DFT results

Q: What does r2SCAN meta-GGA give for the (211) facet of CsCl-type MgHg?
A: The surface energy γ is 0.66 J m⁻².

Task: estimate the r2SCAN meta-GGA result for YPd₂Ga [Pnma].
Answer: E_form -0.92 eV atom⁻¹

Task: estimate the HSE (33% exact exchange) result for SnSe with Na impurities at 10^19.95 cm⁻³, grown at 500 °C under conditions corresponding to 0.98 on a scale from anion-poor (0) to anion-rich (1).
Answer: acceptor binding energy 0.00300 eV

Task: estimate the DFT code (PBE) result for a Σ7(21-30) ruthenium bicrystal with Ta solute at the interface.
Answer: W_sep 5.17 J m⁻², ΔE_seg -1.12 eV per solute, embrittlement energy -0.391 eV per solute and E_seg (weakest-bound solute) -1.12 eV

Q: What does r2SCAN meta-GGA give for Na₃CaTaO₅ [P-1]?
A: The computed E_gap is 4.89 eV.

Task: estimate the r2SCAN+rVV10 result for the (10-11) facet of MgCd₂I₆ [P-31m].
Answer: surface energy γ 0.24 J m⁻²

Q: What does r2SCAN meta-GGA give for Th4Ni4Sn4H [R3m] (no spin)?
A: The computed E_gap is 0.00 eV.

Task: estimate the HSE06 hybrid DFT result for ScAl₂N₃ [Cmc2₁].
Answer: computed E_gap 4.18 eV

Task: estimate the r2SCAN+rVV10 result for the (100) facet of MgIn₂Se₄ [I-4].
Answer: depth of the valence band maximum below the vacuum level in semilocal DFT 6.86 eV and CBM depth below vacuum (semi-local functional) 4.96 eV

Task: estimate the GGA-PBE result for the (110) facet of BaRu₄B₄ [P4₂/n] (alternative slab cut).
Answer: surface energy γ 1.46 J m⁻²

Q: What does HSE06 hybrid DFT give for BaCu2AsF [R-3m]?
A: The computed Eg (direct) is 0.85 eV and the mass density is 6.34 g/cm3.

Task: estimate the VASP (LDA) result for crystalline germanium at −2% lattice strain with one Ge atom knocked off its site.
Answer: minimum kinetic energy an atom needs to be displaced from its lattice site 8.22 eV, Ea (return) 0.990 eV and Ω_rel (pair) -10.3 Å3

Task: estimate the VASP (LDA) result for Ce-doped {Tb₇Lu₅}[Sc₆Mg₂](Al₁₀Si₂)O₄₈.
Answer: a_host 12.089 Å, emitted photon energy 2.483 eV and vibrational linewidth at room temperature 233 meV

Q: What does our DFT code (PBEsol) give for WSe2: monolayer WSe2 with 2 Nb added, and 1 Se and 2 W removed, structure a18390?
A: The energy referenced to the starting point is -0.08 eV.

Q: What does r2SCAN meta-GGA give for Ba2Ni2Ga3Al [Cm]?
A: The E_form is -0.46 eV atom⁻¹.

Task: estimate the r2SCAN meta-GGA result for SiO2: α-quartz with 1 Ge and 3 O added, and 1 Si removed, structure af07ec.
Answer: energy referenced to the starting point -1.07 eV

Task: estimate the HSE06 hybrid DFT result for SbO(PO₄) [C2/c].
Answer: computed E_gap 4.84 eV

In experiments on Al2Si2O5(OH)4 (P1), the density is 2.6 g/cm³ (kaolinite).
Q: What does r2SCAN+rVV10 give for kaolinite Al₂Si₂O₅(OH)₄?
A: The mass density is 2.65 g/cm3, the signed distance to the hull of all other phases (positive above) is 10 meV atom⁻¹ and the atomisation energy per atom is 5.53 eV atom⁻¹.

Q: What does r2SCAN-D4 give for SiGeO₄ with the CAN topology and 12 –CH₂– linkages?
A: The H₂O binding energy is 40.5 kJ mol⁻¹ and the mass density is 2.20 g/cm3.

Q: What does HSE06 hybrid DFT give for Sr(OH)Cl [P6₃mc]?
A: The computed Eg (direct) is 6.59 eV.

Q: What does r2SCAN+rVV10 give for KLaBe₃O₅ [P3]?
A: The V/N is 12.3 Å3/atom.

Task: estimate the DD-RSH-CAM result for Na₅(N₃)Cl₄ [C2/m].
Answer: computed minimum direct energy gap less the fundamental gap with the dielectric-dependent range-separated hybrid DD-RSH-CAM 0.00 eV

Q: What does r2SCAN+rVV10 give for In₂TeO₆ [P321]?
A: The net spin moment is 0.00 μB per atom.

Q: What does HSE06 hybrid DFT give for Cs2PbBr6 [P21/c]?
A: The computed E_gap is 2.27 eV.